DFT results

crystal & symmetry & case & theory & remark & result \\
\hline
rhombohedral ScIn$_{2}$GaO$_{6}$ & No. 146 & - & GGA-PBE & doubtful & hole conductivity effective mass (directional harmonic mean) 1.742 mₑ \\
Cs2AgYF6 & Fm-3m & neutral Y-on-Ag antisite, 40-atom cell & HSE & - & net spin magnetisation per cell 0.000 μ_B; largest local magnetic moment (spin contribution) 0.000 μ_B \\